RhGe32Si31 [P-43m], (111) surface by r²SCAN → surface energy σ 1.37 J/m2
Bi7VSb24S48 [Cm] by r2SCAN+rVV10 → E_f -0.34 eV/atom
BaBePO4F(010) slab [Cc] by band alignment in G0W0 (on r2SCAN's bands) → G₀W₀ ionization energy (IE) of the lowest-energy facet 9.64 eV, depth of the G0W0 conduction band minimum below the vacuum level at the most stable surface -0.15 eV
Li2MgSiSe4 [Pmn21] by HSE06 → computed bandgap energy 3.49 eV
BaPt3In2 [P6/mmm], (21-32) surface by r²SCAN → surface energy σ 0.93 J/m2
RbInTe [Pnma] by HSE06+D3 → computed direct band gap 1.64 eV, computed E_g^SOC 1.08 eV, mass density 4.93 g/cc, ΔE vs. competing phases 115 meV per atom
β′-AgZn [Pm-3m], (110) surface by r²SCAN → surface energy σ 0.99 J/m2
C15b Ni5Zr(110) slab by r²SCAN → surface energy σ 2.38 J/m2
MoUC2(103) slab [Pnma] by GGA-PBEsol → surface energy σ 2.85 J/m2
MgSHI [P6_3mc], scheme: MBD-FI, parts: layers by HSE06+MBD-FI (on r2SCAN+rVV10's structures) → HSE06 exfoliation energy per unit area with many-body dispersion (MBD-FI) 17.3 meV Å⁻²
La5C2I9 [P-1] by r2SCAN, with faces that a learned potential relaxed and DFT didn't → energy of formation of a 5 nm nanocrystal based on surface slabs optimised with an ML potential instead of DFT -1.428 eV/atom
Sn2K4Si3O12 [R-3c] by r²SCAN → E_f -2.43 eV/atom